crystal & symmetry & method & remark & formation energy referenced to the Pm phases of SnGe$_{3}$STe$_{3}$ and SnGe$_{3}$SSe$_{3}$ [meV per atom] \\
\hline
SnGe3STeSe2 & Pm & GGA-PBEsol & doubtful: the cell and its end members may not have kept one structure & -6.201 \\